First-principles data

Crystal & Space group & System & Theory & Remark & Result \\
\hline
BeZn3O4 & Pmn21 & - & HSE06 & - & calculated largest E_g near the Fermi energy 3.478 eV; calculated energy gap between occupied and unoccupied states 3.478 eV \\
PuSb & Fm-3m & (001) surface, 6.2 Å film & WC & - & magnetic moment 2.53 μB per atom \\
ordered RbAu3Sn0.5Si0.5 & R3m & - & PBEsol & - & formation enthalpy -0.20 eV atom⁻¹ \\
thortveitite (scandium disilicate) & C2/m & Ru substituting for Sc, 1-in-8 replacement & PBEsol & - & total magnetic moment per cell 1 μB; maximum local spin moment 0.680 μB \\
(11-20)-oriented HfTaB4 surface & P6/mmm & d_slab = 9.3 Å & rMS-RPBEl & - & calculated band gap 0.00 eV \\
ScZrIn & P63/mmc & - & PET-OMat-S (machine-learned potential) & - & K_0 74 GPa \\
YNi2Cu4 & I4/mmm & (101) surface, 11.3 Å film & r²SCAN & - & N(E) within ~0.2 eV of E_F 0.554 states/eV per atom \\
Ba4SiGeO8 & Pm & - & MACE-MPA-0 (machine-learned potential) & - & G_VRH 13.74 GPa; E_VRH 36.03 GPa; maximum zone-centre vibrational frequency of the computational cell 844.0 cm⁻¹; mixing energy relative to Ba2SiO4 and Ba2GeO4 in the P21/m structure 2.865 meV atom⁻¹; Voigt-Reuss-Hill Poisson ratio ν_VRH 0.311; longitudinal sound velocity v_l (polycrystalline) 3.218 km/s \\
Ru2Co3Ni5Ag6 & P1 & - & PBEsol & - & N(E) within ~0.4 eV of E_F 1.132 states/eV per atom; spin polarization around the Fermi energy -47.05 %; maximum local spin moment 1.816 μB; mixing energy relative to RuCo4Ag3 and RuNi4Ag3 in the Cm structure -1.361 meV atom⁻¹ \\
Hf2Ni2Zn3 & C2/m & - & PBEsol & - & K_0 146 GPa \\
(010)-oriented PbSn5Te6 surface & C2/m & d_slab = 6.7 Å & PBEsol & - & E_surf 0.51 J m⁻² \\
Sn3Ge3Se3STe2 & Cm & - & AM05 & doubtful: it includes the strain energy of another functional's geometry & formation enthalpy -0.31 eV atom⁻¹ \\
CuSn2 & Fm-3m & - & SOGGA & - & volume per atom 21.4 A^3/atom \\
Nb5W4 & I4/mmm & (110) surface, 13.7 Å film & HSE06 & - & calculated band gap 0.00 eV \\
AgCu3Al6 & P3m1 & Pd substituting for Cu (site 1 of 3), 1-in-12 replacement & vdW-DF-C09 & doubtful: it includes the strain energy of another functional's geometry & substitutional energy -1.70 eV \\
V5MnRu4 & P4/mmm & - & SevenNet-0 (machine-learned potential) & - & G_VRH 53.93 GPa; E_VRH 150.1 GPa; elastic constant C11 290.7 GPa; elastic constant C12 203.8 GPa; elastic constant C13 203.5 GPa; elastic constant C33 272.7 GPa \\
Pd7SeTe8 & C2/m & middle dopant pair & r²SCAN & - & N(E) within ~0.4 eV of E_F 0.520 states/eV per atom \\
NaFeO6I & P312 & - & HISS & - & magnetic moment 0.22 μB per atom \\
Ti2Rh4Ni2B & I4/mmm & - & HSE06 & doubtful: it includes the strain energy of another functional's geometry & formation enthalpy -0.75 eV atom⁻¹ \\
GaVO4 (gallium vanadate) & C2/m & - & HLE16 & - & calculated minimum vertical band gap 2.356 eV \\
ordered Ga0.8Al0.2P0.4Sb0.6 & Cm & N substituting for P (next to 1 Al and 3 Ga), 1-in-6 replacement & r²SCAN & - & calculated energy gap between occupied and unoccupied states 0.000 eV \\
AgTaN2 & I-42d & - & vdW-DF3-opt1 & - & orientationally averaged effective hole mass (harmonic average) 0.879 mₑ \\
CsZnCdBO3Cl2 & R3 & - & r²SCAN & - & volume per atom 25.0 A^3/atom \\
La3BiSe2 & P-3m1 & I substituting for Se, 1-in-8 replacement & r²SCAN & - & unit-cell edge length a 4.499 Å; lattice parameter c 10.84 Å; average distance from the impurity site to the 6 nearest atoms 3.306 Å; atomic volume change ΔΩ/Ω_0 1.672 % \\